Computed values

V2Sn (I4/mmm) | MS0 (remark: doubtful: it includes the strain energy of another functional's geometry) | E_form: -0.2 eV/atom